We ran r²SCAN on an In atom (neighbours O at 2.10, 2.11, 2.17, 2.19 and 2.20 Å; nearest metal Zn at 2.90 Å; 5.07 Å from the defect) at an O vacancy (charge +1; the missing O was bonded to 1 In and 3 Zn; nearest metals Zn at 1.9 Å, Zn at 2.5 Å, In at 2.5 Å, Zn at 2.7 Å and Zn at 3.0 Å) in amorphous indium-zinc oxide (1:2 In:Zn) (remark: not checked against measurements; a learned potential made the glass; this method's Ga and In couplings were 30 to 70% too small in two measured radicals; the isotropic part lacks core polarization; this form is never the stable one in HSE06) and found that its isotropic part of the ¹¹⁵In hyperfine tensor is 34.5 MHz, its smallest-magnitude principal value of the ¹¹⁵In hyperfine tensor is 32.7 MHz, its ¹¹⁵In hyperfine coupling tensor principal component (intermediate in magnitude) is 33.1 MHz and its strongest principal hyperfine coupling to the indium-115 nucleus is 37.8 MHz.

We ran optB88-vdW//rev-vdW-DF2 on SiHF3 adsorbed on Si/Ti-terminated C54-TiSi2(131) (axes a < b < c) (remark: the same calculation in rev-vdW-DF2 missed its lab check on binding energies; some starts fell apart, so it may be short-lived) and found that its Gibbs free energy change on adsorption (harmonic) at 200 °C and 10 Pa is -0.10 eV, its Gibbs free energy change on adsorption (harmonic) at 300 °C and 10 Pa is 0.15 eV and its Gibbs free energy change on adsorption (harmonic) at 400 °C and 10 Pa is 0.40 eV.

We ran HSE on an O vacancy near the SiO2/Si3N4 interface (0.4 Å into the amorphous SiO2 from interface 1, at a site bonded to 2 Si) (remark: one site in one model; not converged with the cell's size; this method missed its lab check) and found that its effective correlation energy U for defect charge q = +1 is -0.64 eV.

We ran r²SCAN on the H_i-Al_Si complex in beta-Si3N4 (charge 0, C1 symmetry, local vibrational mode: the 3rd highest of 5, a bend or wag of H across its bond to N) and found that its KE(defect H)/KE(mode) is 0.90, its fractional contribution to the kinetic energy of the mode from one nitrogen atom located 1.06 Å from the defect hydrogen is 0.04 and its angle of the mode eigenvector to the crystallographic c axis at the defect's hydrogen atom is 86 °.

We ran ωB97M-V/C-PCM//B3LYP-D4 on the aqueous HF2⁻ etch step that breaks the Si-O bond of SiF3-OB(OH)3⁻ (borosilicate glass model cluster) (3 further explicit waters, etchant at 1 mol/L, associative path) (remark: this method missed its lab check; continuum solvation is poor at so high a charge) and found that its complexation free energy at 25 °C (reactant complex minus separated reactants) is 32.0 kJ mol⁻¹, its first transition-state free energy referenced to the reactants at infinite separation (silicon–fluorine bond formation, 25 °C) is 37.4 kJ mol⁻¹, its G_rel of the 1st intermediate (adduct, T = 25 °C, referenced to separated reactants) is -3.1 kJ mol⁻¹, its Gibbs free energy of TS2 (Si–O bond formation with H transfer) relative to the separated reactants at 25 °C is 15.8 kJ mol⁻¹, its relative free energy at 25 °C of the adduct formed as the second intermediate, with the sum of the isolated reactants set to zero is -6.8 kJ mol⁻¹ and its TS3 free energy referenced to the free reactants (H transfer, 25 °C) is -4.8 kJ mol⁻¹.

When an O atom (neighbours Zn at 1.95 Å (which has 4 O), Zn at 1.95 Å (4 O), Zn at 2.02 Å (4 O), In at 2.26 Å (6 O); 2.46 Å from the defect) at an O vacancy holding two H (charge +1; as two H on metals; the missing O was bonded to 2 In and 1 Ga; nearest metals Ga at 1.7 Å, In at 2.1 Å, Zn at 3.1 Å, In at 3.3 Å and Zn at 3.3 Å) in amorphous indium gallium zinc oxide with an atomic ratio of In:Ga:Zn = 5:1:6 is calculated with HSE06 on r2SCAN geometries (remark: a learned potential made the glass; the structure isn't a minimum in HSE06; this form is never the stable one in HSE06), the integrated s spin density within the atom's PAW sphere is 0.006 electrons and the np↑ − np↓ within the atomic PAW sphere is 0.094 electrons.

We ran ωB97M-V without VV10//ωB97X-D3(BJ) on gaseous GaH2(NEt2) (name: (diethylamido)dihydridogallium) and found that its molecular dipole moment is 0.80 D.

When an isolated Cd⁰–Xe⁰ atom pair (lowest electronic state found, relative to the separate atoms) is calculated with scalar-relativistic LDA (remark: not checked against measurements), the pair potential V(r) at r = 3.75 Å is -0.062 eV.

We ran r2SCAN+rVV10 on Hf(NEt2)4 adsorbed on α-cristobalite SiO2(101) with 2.4 OSiMe3 and 2.4 OH per nm² (coverage 0.61 per nm², intact) (remark: one of several forms of this termination) and found that its deformation energy of the surface is 0.15 eV, its distortion energy of the adsorbate, E_dist,ads is 0.09 eV, its interaction energy of the deformed adsorbate and surface is -1.13 eV and its non-local van der Waals contribution to the adsorption energy is -0.92 eV.

When the H_i-V_Ge complex in argutite (GeO2) (charge -2, spin 1/2, about Cs symmetry, nucleus: Ge with 6 O at 1.76 to 1.97 Å, 1.91 Å from the atom with the most spin) is calculated with DD-PBE0 on HSE06 geometries (remark: the isotropic part lacks core polarization), the ⁷³Ge Fermi contact hyperfine interaction is 10.2 MHz and the ⁷³Ge dipolar hyperfine constant T (A∥ = a_iso + 2T) is 0.34 MHz.

We ran PBEsol on r2SCAN geometries on an extra Cu atom in amorphous Nb2O5 (charge +1, mean over cells) (remark: not checked against measurements; a learned potential made the glass) and found that its migration energy barrier to a distance of 10 Å, referenced to the lowest site is 0.68 eV.

When wurtzite Al0.75Sc0.25N with 16.7% La on the cation sublattice ((0001) film at -3% biaxial strain, one quasi-random Al28Sc12La8N48 cell, lowest unconstrained path found for polarization reversal in 48 formula units) is calculated with r2SCAN+rVV10 (remark: the saddle is unconfirmed), the transition-state cell volume normalised by the number of cation sites is 25.22 Å3, the c/a ratio at the transition state is 1.677 and the calculated band-gap energy (at the transition state) is 2.39 eV.

We ran transition-state theory on r2SCAN+rVV10 on the reaction NH3(g) → NH2* + H* (dissociative adsorption) at the two atoms of one dimer (bare Ge and bare Ge) on Ge(001)-(2×1) with all other surface sites capped by H (2.56 nm² cell) (remark: this method missed its lab check on barriers) and found that its lg(r/s⁻¹) per free surface site, gas → TS, 1 Torr, 300 °C is 2.1, its lg(r/s⁻¹) per free surface site, gas → TS, 1 Torr, 400 °C is 2.1, its lg(r/s⁻¹) per free surface site, gas → TS, 1 Torr, 500 °C is 2.2, its lg(k/s⁻¹), adsorbed state → TS, at 300 °C is 3.0, its lg(k/s⁻¹), adsorbed state → TS, at 400 °C is 4.4 and its lg(k/s⁻¹), adsorbed state → TS, at 500 °C is 5.3.

We ran r2SCAN+rVV10 on antipolar Hf0.5Zr0.5O2 (orthorhombic, Pbca, No. 61) with site occupancies of 6.25% V (cation) and 3.12% N (anion) (stress-free, one quasi-random Hf15Zr15V2O62N2 cell) and found that its mean Bader charge on V atoms is 2.16 e, its mean Bader charge on Hf atoms is 2.73 e, its mean Bader charge on Zr atoms is 2.69 e, its mean Bader charge on O atoms is -1.34 e and its mean Bader charge on N atoms is -1.14 e.

We ran transition-state theory on rev-vdW-DF2//r2SCAN+rVV10 on the reaction Ge2H6(g) → GeH3* + GeH3* (dissociative adsorption; the two halves go to facing atoms of two dimer rows) at whichever two nearby dimer atoms give the lowest path (bare Si and bare Si) on bare Si(001)-(2×1) surface, biaxial strain −3.0% (2.22 nm² cell) (remark: r2SCAN+rVV10 missed its lab check on barriers; a state with two lone dangling bonds may have a lower, spin-polarized form) and found that its lg(k/s⁻¹), adsorbed state → TS, at 800 °C is 9.4 and its lg(k/s⁻¹), adsorbed state → TS, at 1000 °C is 9.9.

We ran LAK on r2SCAN geometries on an O atom (bonded to 3 Ga at 1.84 to 2.06 Å) in amorphous Ga2O3 (defect-free, quenched sample 3) (remark: such values missed their lab check; a learned potential made the glass) and found that its ¹⁷O QCC (C_Q) is 5.42 MHz.